DFT results

ordered AlP$_{0.2}$As$_{0.8}$ (R3m, No. 160)
functional: PET-OMAD-S+D3(BJ) (machine-learned potential)
formation energy: -0.38 eV per atom

VP$_{2}$ (P6/mmm, No. 191)
functional: SG4
density of states within about 0.2 eV of the Fermi level: 0.829 states/eV per atom
mean Fermi velocity: 4.762 10⁵ m/s